Computed values

Task: estimate the optB88-vdW//rev-vdW-DF2 result for the reaction Zr(cyclo[C(CH2)CHCHCHCH])(MeCp)* → Zr(MeCp)* + cyclo[C(CH2)CHCHCHCH]* on Si-terminated ZrSi2(021) (axes c < a < b) (remark: this method puts whole depositions too far uphill).
Answer: reaction energy (each species adsorbed separately) -0.37 eV

Task: estimate the HSE06 result for the N–Ta complex (N_O–Ta_Zr) in monoclinic ZrO2 (in its lowest form at each charge) (remark: the pair may not be bound; the supercell may bias an open shell's anisotropy; not checked against measurements).
Answer: change in formation energy at a hydrostatic volume change of -1.5% (charge +3, Fermi level at the valence band top) 0 meV, change in formation energy at a hydrostatic volume change of +1.5% (charge +3, Fermi level at the valence band top) -26 meV, change in formation energy at -2% biaxial strain in the (001) plane (charge +3, Fermi level at the valence band top) -327 meV, change in formation energy at +2% biaxial strain in the (001) plane (charge +3, Fermi level at the valence band top) 59 meV, change in formation energy at -1% strain under uniaxial stress along [100] (charge +3, Fermi level at the valence band top) -44 meV and change in formation energy at +1% strain under uniaxial stress along [100] (charge +3, Fermi level at the valence band top) 43 meV

Q: What does RPBE ΔSCF on r²SCAN+rVV10 geometries give for a surface Al atom (bonded to 9 Al, and to Sn of the adsorbate; 0.1 Å above the adsorbate-free surface's top heavy atom) beside intact adsorbed Sn(NMe2)4 on bare (111)-oriented aluminum surface (coverage 0.91 per nm²) (remark: its lab check passed, but had no case like this; partly dissociated, with a bond stretched by over 18%; at best metastable, as a reacted form is lower)?
A: The core-level Al 2p3/2 binding energy (from the Fermi level, calibrated to one measured line) is 72.61 eV and the core-level Al 2p3/2 binding-energy shift (relative to the substrate's own line) is -0.03 eV.

Q: What does HISS give for the Au_Si point defect near the Si4O5N2/Si(001) interface (3.4 Å into the Si from interface 1) (remark: one site in one model; one charge is only metastable)?
A: The transition level above valence band of Si (-1/-2) is 1.47 eV.

Q: What does RPBE//rev-vdW-DF2 give for the reaction Ir(MeCp)(cod)* → Ir(cyclo[CCH2CH2CHCHCH2CH2CH])(MeCp)* + H* on Ir(111) precovered with 7.4 O per nm² (1.61 nm² cell, cod: 1,5-cyclooctadiene) (remark: it binds differently on the clean surface; the clean surface's value is doubtful)?
A: The energy of the transition state less that on the clean surface, both relative to the gas is 0.12 eV.

Q: What does r²SCAN + T-matrix and Boltzmann transport give for Na on Zn's site in ZnInGaO4 [R3m] (ordered model, charge -1, no free-carrier scattering, 1e20 defects/cm³) (remark: this method missed its lab check on dopants that give free carriers; the defect's scattering is probably a little low; the change in the bonds probably reaches beyond the atoms calculated; the real, disordered material conducts heat much less well)?
A: The mean phonon-defect scattering rate (0.5 THz) is 0.016 ns⁻¹, the mean phonon-defect scattering rate (1 THz) is 0.24 ns⁻¹ and the mean phonon-defect scattering rate (1.5 THz) is 1.5 ns⁻¹.

Q: What does rev-vdW-DF2 give for atomic I on NbSi2(10-12), Si termination, precovered by 13.7 Si per nm² (1.53 nm² cell) (remark: this method missed its lab check on clean surfaces; the surface itself rearranges; the layer has a lower arrangement that the search missed)?
A: The adsorption energy (negative if bound) is -2.63 eV and the change in adsorption energy from the clean surface (positive if weaker) is 0.19 eV.

Q: What does HSE06 on r²SCAN geometries give for a Ga atom (bonded to 4 O; 3.44 Å from the defect) at interstitial H (charge -1; as H on metal; nearest metals Zn at 1.6 Å, Zn at 1.8 Å, Ga at 2.5 Å, Zn at 3.1 Å and Zn at 3.3 Å) in amorphous In-Ga-Zn oxide (In:Ga:Zn = 1:3:6) (remark: such values missed their lab check; a learned potential made the glass; usually not the lowest form at this charge)?
A: The quadrupole coupling C_Q of ⁷¹Ga is 16.3 MHz.

Q: What does CCSD(T)//ωB97X-D3(BJ) give for the gas-phase reaction Al(CH3)2Cl + H2O2 → Al(CH3)(OOH)Cl + CH4?
A: The reaction enthalpy at 298 K is -156.4 kJ/mol.

Q: What does a mean-field microkinetic model on RPBE//rev-vdW-DF2 (worse than guessing on published processes) give for thermal ALD of Ru on Ru(0001) from Ru(hfac)2(CO)2, then O2, then NH3 (doses: 10 Pa for 2 s then 100 Pa for 10 s then 100 Pa for 10 s, with 5 s purges, hfac: hexafluoroacetylacetonate) (remark: this model missed its lab check; the model has no sink for the precursor's carbon, so any that stays limits growth; no growth of Ru, with solid RuO2 favoured; that may be false, as this functional puts deposition too far uphill)?
A: The net Ru growth per cycle (100 °C) is 0.00 atoms/nm², the net Ru growth per cycle (200 °C) is 0.00 atoms/nm² and the net Ru growth per cycle (300 °C) is -0.0096 atoms/nm².

Task: estimate the HSE06 result for the Al–P complex (Al_Si–P_Si) in sinoite (Si2N2O) (in its lowest form at each charge) (remark: the pair may not be bound; not checked against measurements).
Answer: transition level above valence band (0/-2) 5.36 eV, pressure coefficient of the transition level's height above the valence band (0/-2) 45 meV/GPa and pressure coefficient of the transition level's depth below the conduction band (0/-2) 13 meV/GPa

Task: estimate the PBE0-D3(BJ)/SMD//B3LYP-D4 result for cleavage of the Si-Si linkage in the Si cluster model SiH3-SiH3 by H2O in aqueous solution (6 further explicit waters, in pure water, associative path) (remark: this method missed its lab check).
Answer: Gibbs energy of the reactant complex relative to the separated reactants (25 °C) 23.0 kJ/mol, Gibbs energy of the first transition state relative to the separated reactants (Si-O forms and 2 H transfers, 25 °C) 100.2 kJ/mol, Gibbs energy of the first intermediate relative to the separated reactants (adduct, 25 °C) 95.4 kJ/mol, Gibbs energy of the second transition state relative to the separated reactants (Si-Si breaks, 25 °C) 115.3 kJ/mol, Gibbs energy of the second intermediate relative to the separated reactants (with the bond broken and a new group on the center, 25 °C) 97.2 kJ/mol and Gibbs energy of the third transition state relative to the separated reactants (H transfer, 25 °C) 94.9 kJ/mol

Q: What does r2SCAN give for the Cd–Be complex (Cd_Ga–Be_i) in gallium nitride GaN (charge +1, C1 but nearly Cs symmetry, local vibrational mode: the 3rd highest of 7, in a phonon gap) (remark: its lab check passed, but had no case like this)?
A: The harmonic wavenumber is 518 cm-1.

Task: estimate the harmonic transition-state theory on RPBE//rev-vdW-DF2 result for the reaction TaCp(NH)* → Ta(Cp)* + NH* on N-terminated ε-TaN(10-11) (remark: no saddle was found on the path).
Answer: log10 of the forward rate constant in s⁻¹ (200 °C) 9.1, log10 of the forward rate constant in s⁻¹ (300 °C) 9.9, log10 of the forward rate constant in s⁻¹ (400 °C) 10.5 and log10 of the backward rate constant in s⁻¹ (300 °C, per site at unit coverages) 8.9

Q: What does LAK on r²SCAN geometries give for an In atom (bonded to 6 O; to 5 O without the defect; 2.81 Å from the defect) at an O vacancy (charge 0; the missing O was bonded to 4 In; nearest metals In at 1.7 Å, In at 2.4 Å, In at 2.5 Å, In at 2.8 Å and Zn at 3.7 Å) in amorphous In-Zn oxide (In:Zn = 2:1) (remark: such values missed their lab check, which had only other elements; a learned potential made the glass; includes a lasting rearrangement of the glass)?
A: The quadrupole coupling C_Q of ¹¹⁵In is 331 MHz.

Task: estimate the r²SCAN+rVV10//rev-vdW-DF2 result for the decomposition of SiHF2* into SiF2* and H* over the Mo/Si-terminated (110) facet of MoSi2 in its tetragonal phase (remark: not checked against measurements).
Answer: reaction energy (each species adsorbed separately) 0.15 eV

Task: estimate the HSE06 result for substitutional Ru in Ge (at the measured lattice, charge -1, spin 1/2, about C3v symmetry, nucleus: Ru with 4 Ge at 2.34 to 2.37 Å, part of the defect and with the most spin) (remark: transition-metal guests' couplings missed their lab check; sensitive to the k-mesh; rough, as it's sensitive to the k-mesh; the orbital term is left out, and may be large).
Answer: principal ¹⁰¹Ru hyperfine value (smallest in size) -34.6 MHz, principal ¹⁰¹Ru hyperfine value (middle in size) 39.4 MHz, principal ¹⁰¹Ru hyperfine value (largest in size) 39.4 MHz and core-polarization part of the isotropic ¹⁰¹Ru hyperfine coupling 7.97 MHz

Task: estimate the r²SCAN + T-matrix and Boltzmann transport result for an interstitial Si atom in cubic BAs [F-43m] (neutral, 1e20 defects/cm³) (remark: this method missed its lab check; its structure depends on the supercell's size).
Answer: mean phonon-defect scattering rate from the force-constant change alone (1.5 THz) 9.4 ns⁻¹, mean phonon-defect scattering rate from the force-constant change alone (2 THz) 80 ns⁻¹, mean phonon-defect scattering rate from the force-constant change alone (3 THz) 110 ns⁻¹, mean phonon-defect scattering rate from the force-constant change alone (4 THz) 130 ns⁻¹, mean phonon-defect scattering rate from the force-constant change alone (6 THz) 79 ns⁻¹ and mean phonon-defect scattering rate from the force-constant change alone (8 THz) 77 ns⁻¹

Task: estimate the PBEsol result for the band of the O-H stretch of weakly hydrogen-bonded OH bonded to Si (the lower in wavenumber of 2 such; one mode per cell) at the reacting site before the step O-HfBr3* + NH3 → O-HfBr2(NH2)* + HBr (earlier: HfBr4 binds at O-H and loses Br as HBr) on hydroxylated α-cristobalite SiO2(101) (single silanols, 4.9 OH/nm²) (1.6 nm² cell) (remark: such values missed their lab check in r2SCAN+rVV10).
Answer: harmonic wavenumber 3428 cm-1

Q: What does CCSD(T)//ωB97X-D3(BJ) give for the gas-phase reaction WOCl3F + HF → WOCl2F2 + HCl (remark: the same calculation in ωB97M-V missed its lab check on activation energies; its basis overbinds saddles with such heavy atoms, so the barrier is probably too low)?
A: The activation enthalpy at 298 K (from separated reactants, singlet path) is 21.4 kJ/mol.

Q: What does r²SCAN + T-matrix and Boltzmann transport give for a B dopant on a P site in zinc-blende AlP (neutral, 2 unpaired electrons, 1e20 defects/cm³) (remark: this method missed its lab check; leaves out scattering by the defect's spin or reorientation; rough, as its electronic state depends on the k-points)?
A: The reduction of the lattice thermal conductivity at 300 K is 56 % and the added thermal resistivity at 300 K is 12 m K/kW.

Q: What does ωB97X-D3(BJ) give for the protolysis reaction PtF6(g) + (CH3)2NNH2(g) → Pt(CH3N(CH3)NH)F5(g) + HF(g)?
A: The Pt-N distance (new bond in the first product) is 1.93 Å, the Pt-N Mayer bond order (new bond in the first product) is 0.92, the Hirshfeld charge on the Pt in the first product is 0.72 e, the H-F distance (new bond in the second product) is 0.93 Å and the H-F Mayer bond order (new bond in the second product) is 0.97.

Task: estimate the RPBE//rev-vdW-DF2 result for the reaction Co(CO)2* → Co(CO)* + CO* on Al/Co-terminated CoAl(110) precovered with 5.5 AlCl per nm² (0.91 nm² cell) (remark: this method puts whole depositions too far uphill; the layer rearranges into a higher form than its reference, and a lower one may exist).
Answer: reaction energy (each species adsorbed separately) -0.25 eV

Task: estimate the HSE06 on r²SCAN geometries result for a Ga atom (bonded to 5 O; 3.24 Å from the defect) at interstitial H (charge -1; as H on metal; nearest metals Ga at 1.7 Å, Ga at 1.8 Å, Ga at 2.7 Å, Ga at 3.2 Å and Ga at 3.2 Å) in amorphous In-Ga-O with In:Ga = 1:5 (remark: such values missed their lab check; a learned potential made the glass; usually not the lowest form at this charge).
Answer: quadrupole coupling C_Q of ⁷¹Ga 18.8 MHz

Task: estimate the RPBE ΔSCF on r²SCAN+rVV10 geometries result for an O atom (bonded to C; O-C 1.16 Å; one of 3 alike) of intact adsorbed Ni(CO)4 on bare (111)-oriented copper surface (coverage 1.14 per nm²) (remark: its lab check passed, but had no case like this).
Answer: core-level O 1s binding energy (from the Fermi level, calibrated to one measured line) 531.81 eV

Q: What does RPBE//r²SCAN+rVV10 give for the reaction Y(tfac)3* + 3 H* (on O) → Y vacancy holding 3 H + Y(tfac)3(g) (tfac = trifluoroacetylacetonate) at a top Y atom (originally bonded to 5 O) on bare bixbyite Y2O3(111) (1.94 nm² cell) (remark: not checked against measurements; a state may be metastable)?
A: The desorption energy of the etch product is 0.61 eV.

Q: What does ωB97M-V/SMD//B3LYP-D4 with no outer waters give for the aqueous equilibrium [Ga(H2O)6]³⁺ + C6H12NO4⁻ ⇌ [Ga(C6H12NO4)(H2O)2]²⁺ + 4 H2O (ligand, in any protonation state: bicinate) (remark: this method missed its lab check; the method's mean absolute error on like measurements is 9.3 log units)?
A: The log10 of the binding constant at 25 °C is 25.0 and the standard Gibbs energy of reaction at 25 °C is -143.0 kJ/mol.

Task: estimate the r²SCAN+rVV10 result for a shorted capacitor of polar (Pca21) ZrO2 (111) between Ru(0001) electrodes (6 cation planes thick, hcp Ru strained to fit the film, abrupt single-domain model, polarization counted from cubic fluorite, polarized from bottom to top, with one O vacancy just under cation plane 3 from the bottom (by its place in the cubic fluorite), on a site that is threefold in the bulk, one per 46 Å², neutral cell, planes counted from the interface that the polarization points away from) (remark: not checked against measurements).
Answer: out-of-plane polar cation-anion offset in cation plane 1 0.00 Å, out-of-plane polar cation-anion offset in cation plane 2 0.03 Å, out-of-plane polar cation-anion offset in cation plane 3 0.24 Å, out-of-plane polar cation-anion offset in cation plane 4 0.25 Å, out-of-plane polar cation-anion offset in cation plane 5 0.26 Å and out-of-plane polar cation-anion offset in cation plane 6 0.32 Å

Q: What does PBE0-D3(BJ)/SMD//B3LYP-D4 give for the wet-chemical oxidation of silicon by an aqueous HCl/H2O2 mixture as modeled at the Si-Si bond of the SiF3-SiH3 cluster (3 further explicit waters, etchant at 1 mol/L, its parts already together, multistep oxidation) (remark: this method missed its lab check)?
A: The Gibbs energy of the reactant complex relative to the separated reactants (25 °C) is 25.1 kJ/mol, the Gibbs energy of the intermediate relative to the separated reactants (adduct, 25 °C) is 48.4 kJ/mol, the Gibbs energy of the second transition state relative to the separated reactants (2 Si-O bonds form, Si-Si breaks and O-O breaks, 25 °C) is 55.9 kJ/mol and the Gibbs energy of the product complex relative to the separated reactants (25 °C) is -493.6 kJ/mol.

Task: estimate the HSE06 result for tetragonal (P42/nmc) ZrO2 with Tb on 18.8% of the cation sites and compensating vacancies on 4.69% of the O sites (stress-free, one quasi-random Zr26Tb6O61 cell) (remark: not checked against measurements; the tetragonal cell is distorted, and is tetragonal only on average; nearer to cubic than to tetragonal; 4f levels left out).
Answer: calculated band gap (counting any defect levels) 5.41 eV

Task: estimate the r2SCAN result for a Ga atom (bonded to 4 O; 3.78 Å from the defect) at interstitial H (charge -1; as a hydroxyl; nearest metals Ga at 2.5 Å, Ga at 2.6 Å, In at 2.9 Å, In at 3.1 Å and Ga at 3.3 Å) in amorphous In-Ga oxide (In:Ga = 1:2) (remark: not checked against measurements; a learned potential made the glass; it may ionize in a larger cell; metals trap two of the electrons, and in HSE06 such forms are almost never as stable as charge +1; without the cell's charged background, about 0.2 eV higher per unit of positive charge; with the core hole its sign may differ).
Answer: initial-state Ga 1s binding-energy shift (relative to its element's mean in the defect-free film) -0.06 eV and initial-state Ga 1s binding-energy shift (relative to the same atom without the defect) 0.13 eV

Q: What does HSE06 give for the B–B complex (B_C–B_Si) in beta-SiC (3C polytype, charge -1, spin 1/2, about C3v symmetry, nucleus: Si with 4 C at 1.89 to 1.90 Å, 4.66 Å from the atom with the most spin, mean of 3 alike)?
A: The net spin on the atom (in its Voronoi cell) is 0.019 electrons, the net s spin on the atom (in its PAW sphere) is 0.003 electrons, the net p spin on the atom (in its PAW sphere) is 0.009 electrons and the net d spin on the atom (in its PAW sphere) is 0.003 electrons.